| Crystal | Space group | Case | Method | Remark | Result |
|---|---|---|---|---|---|
| α-aluminum oxide | - | Na interstitial (Na_i), direction-averaged, q = +1, n_def = 1e20 cm⁻³, carrier-phonon scattering not included | HSE06 (partly with r2SCAN force constants) + T-matrix and Boltzmann transport | the same calculation in r2SCAN missed its lab check on dopants that give free carriers; the defect's scattering is probably a little low | lattice contribution to thermal conductivity at 300 K including boundary scattering with Lb = 20 nm 11.0 W/(m·K); lattice contribution to thermal conductivity at 300 K including boundary scattering with Lb = 100 nm 18.1 W/(m·K); lattice contribution to thermal conductivity at 300 K including boundary scattering with Lb = 1000 nm 27.1 W/(m·K) |
| Cl adatom on the Mo(321) surface with an initial Si areal density of 16.2 nm⁻² | - | A = 1.11 nm² | RPBE//rev-vdW-DF2 | the same calculation in rev-vdW-DF2 missed its lab check on clean surfaces; the surface itself rearranges | adsorption energy, with more negative values meaning stronger binding -3.18 eV; weakening of adsorption relative to the clean surface (positive if weaker) 1.09 eV |
| the reaction cyclo[CH(O)CHCH2CH2CHCH]* + O* → cyclo[CH(O)CHCH2CHCHCH]* + OH* on Rh(211) | - | - | optB88-vdW//rev-vdW-DF2 | not checked against measurements | energy change of the surface reaction, each species adsorbed on its own -0.63 eV |
| Ta2N (ditantalum nitride) | P-31m | vacancy-assisted Au migration, at a Ta lattice site with a paired Ta vacancy, rich limits bounded by the pure elements or by spontaneously forming vacancies, no competing compounds included | optB86b-vdW on r2SCAN geometries | the same calculation in r2SCAN missed its lab check; diffusion in real samples may be far faster | activation energy of diffusion with equilibrium vacancies, Ta-rich 5.98 eV; activation energy of diffusion with equilibrium vacancies, N-rich 4.43 eV |
| polar orthorhombic (Pca21) HfO2 | - | (101) film at 0% in-plane biaxial strain, single-domain switching, cross-plane oxygen motion through Pbcm | LDA | not checked against measurements | ferroelectric switching barrier 172.4 meV per formula unit; switched charge density along c divided by two (Ps) 67.4 μC cm⁻² |
| RP Sr2TiO4 | - | I4/mmm phase, (001) film, biaxial strain of 0% | r2SCAN+rVV10 | not checked against measurements | energy of the strained cell relative to the stress-free cell 0.0 meV per formula unit; mean biaxial stress (negative if compressive) 0.0 GPa |
| diamond cubic silicon | - | Zn substitutional adjacent to an Al substitutional (Zn_Si–Al_Si), charge 0, spin 1/2, about Cs symmetry, nucleus: Si with 4 Si at 2.35 to 2.36 Å, 2.35 Å from the atom with the most spin, mean of 2 alike | r2SCAN on HSE06 geometries | the cell is far too small for this state | net spin within the atom's Voronoi cell 0.022 electrons |
| quartz (silica) | P3_221 | C interstitial (C_i), spin magnetic moments of 1 and 0 μB in charge states +1 and 0, respectively | HSE06 | one charge is never the lowest (negative U); the same atoms are lower as another defect; such values missed their lab check | structural relaxation energy of the q = +1 state from the atomic positions of the q = 0 state 1.19 eV; Huang–Rhys factor S for relaxation in charge state +1 from the geometry of charge state 0 19; ħΩ (charge +1, +1/0 configuration coordinate) 53 meV; structural relaxation energy of the q = 0 state from the atomic positions of the q = +1 state 1.31 eV; Huang–Rhys factor S for relaxation in charge state 0 from the geometry of charge state +1 19; ħΩ (charge 0, +1/0 configuration coordinate) 60 meV |
| aqueous cleavage of the Si-O bond of Si((CH2)3NH2)(OH)2-OSiH3 (a cluster model of a low-k film or a silane's monolayer) by HF with H3O⁺ | - | associative mechanism, 3 additional explicit waters, preformed etchant complex at 1 mol/L | LC-ωPBE-D3(BJ)/SMD//B3LYP-D4 | this method missed its lab check; in ωB97M-V/SMD it lies below a neighboring minimum, so is no barrier from that side | G(TS2) − G(separated reactants) for H transfer at 25 °C -14.9 kJ mol⁻¹ |
| In-Ga-O in the amorphous phase (In:Ga at. ratio 3:1) | - | O atom (bonded to 2 In and 2 Ga at 1.86 to 2.20 Å), pristine structure from quench run 3 | r2SCAN with semicore states | such values missed their lab check; a learned potential made the glass | ¹⁷O quadrupolar coupling constant C_Q 1.93 MHz |
| wurtzite GaN co-doped with Ca (8.33% of cation sites) and Ge (8.33% of cation sites) | - | unstressed, disorder represented by a single Ga40Ca4Ge4N48 quasirandom cell | r²SCAN | not checked against measurements | electromechanical coupling factor kt² 1.7 % |
| wurtzite AlN with Zn on 16.7% of the cation sites and Ta on 8.33% of the cation sites | - | stress-free, one quasi-random Al36Zn8Ta4N48 cell | r²SCAN | the same calculation in r2SCAN+rVV10 missed its lab check | electromechanical coupling factor kt² 6.7 % |
| gas-phase dissociative ionization e⁻ + Ti(OiPr) → Ti⁺ + OiPr + 2 e⁻ | - | - | ωB97M-V//ωB97X-D3(BJ) | not checked against measurements; unsure, as CCSD(T) disagrees; a ground state's spin is unsure | thermodynamic threshold energy at 0 K 10.47 eV |
| bare (111)-oriented copper surface | - | ordered monolayer of the phosphonic acid C8H19O3P (R-PO(OH)2 → RPO3H* + ½ H2, R = octyl), 3.64 molecules/nm², 1 per cell | optB88-vdW on rev-vdW-DF2 geometries | not checked against measurements | average reaction energy per adsorbate (uncoated surface and gas as reference, negative = favourable) -2.27 eV |
| reaction [Zn(C3H4N2)(H2O)5]²⁺ ⇌ [Zn(C3H4N2)(OH)(H2O)3]⁺ + H2O + H⁺ in aqueous solution | - | ligand, in any protonation state: pyrazole | LC-ωPBE-D3(BJ)/SMD//B3LYP-D4 with no outer waters and a literature proton hydration energy | the same calculation in ωB97M-V/SMD missed its lab check; the method's mean absolute error on like measurements is 4.1 log units | pK_a at 25 °C 8.4 |
| Σ43 (335)[1-10] symmetric tilt grain boundary in fcc Ag | - | - | PBEsol | the same calculation in r2SCAN missed its lab check; a lower structure may exist; may depend on the cell's size | σGB (grain boundary energy) 0.471 J/m^2 |
| second transition state in the aqueous cleavage of the Si-O bond of Si(OH)3-OGe(OH)3 (a cluster model of SiGe's oxide) by OH⁻ | - | 3 further explicit waters, etchant at 1 mol/L, associative path; at this point: Si-O breaks | B3LYP-D4/C-PCM | - | length of the Si–O bond to the leaving group 2.249 Å; imaginary frequency magnitude 169 cm-1 |
| adsorbed AlCl3 on 4H-SiC(0001):OH with every surface Si site bearing one OH | - | molecularly adsorbed at 1.02 per nm² | rev-vdW-DF2//r2SCAN+rVV10 | not checked against measurements; an idealized termination; counts from the monomer, though the vapour can be largely dimers | Ead (negative values indicate attraction to the surface) -1.51 eV |
| the aqueous cleavage of the Ga-N bond of [Ga(OH)3-NH2]⁻ (a cluster model of GaN in an alkali) by H2O2 (keeping its O-O bond) | - | 3 further explicit waters, etchant at 1 mol/L, a path on which the metal first binds the new group | PBE0-D3(BJ)/SMD//B3LYP-D4 | this method missed its lab check; the change with temperature is unreliable; the metal has fewer neighbors than in many solids, so may react far more easily than its film; the metal may hold too few waters; ωB97M-V's barriers on metals are below measured ones | log10(k_Eyring/s⁻¹) per bond at 80 °C with 1 mol/L etchant 8.7 |
| single Co adatom on Ta(110) covered by one pseudomorphic Nb layer | - | - | r2SCAN+rVV10 | this method missed its lab check on metal adatoms; functionals disagree on its spin; the added element's arrangement is assumed | adatom adsorption energy, E_ads = E(slab+atom) − E(slab) − E(atom) -4.094 eV |
| SiCl3I adsorbed on Ni/Si-terminated NiSi(111) | - | - | r2SCAN+rVV10//rev-vdW-DF2 | the same calculation in rev-vdW-DF2 missed its lab check | adsorption energy, with more negative values meaning stronger binding -0.61 eV; ΔEf [HCl(g)/SiH4(g)/HI(g)/H2(g) reference] -3.75 eV |
| oxygen interstitial (O_i) in amorphous In-Ga oxide with In:Ga = 2:1 | - | - | DD-PBE0 | a learned potential made the glass; not checked against measurements, and a related check on crystals missed | SD of the (0/-2) CTL over sites 0.22 eV; standard deviation over sites of the (0/-2) transition level above the valence band maximum 0.22 eV |
| germanium (space group Fd-3m) substitutionally doped with aluminum to 6.8×10²⁰ atoms/cm³ (1.56 atomic percent) | - | periodic neutral impurities, r2SCAN lattice of the undoped host, spin-orbit coupling neglected, conduction band minimum taken at the L point | r²SCAN | not checked against measurements | penetration of the Fermi level into the valence band 0.317 eV; E_CBM − EF 0.758 eV |
| Si substituting for Mo at the asymmetric 60° grain boundary (-9 3 4)/(-5 -1 20) in C11b MoSi2 | - | lowest arrangement found, 1.66 antisite atoms per nm² | r2SCAN + Landauer transport | this method missed its lab check on pure metals' clean boundaries; sensitive to the cell, as the crystal has few channels | resistance-area product 77.1 fΩ m²; 1 − T̄ for electrons incident from the (-9 3 4) grain (T̄ = mean transmission probability) 90.0 %; 1 − T̄ for electrons incident from the (-5 -1 20) grain (T̄ = mean transmission probability) 91.5 %; G/A (Landauer) 0.01177 ×10¹⁵ S/m² |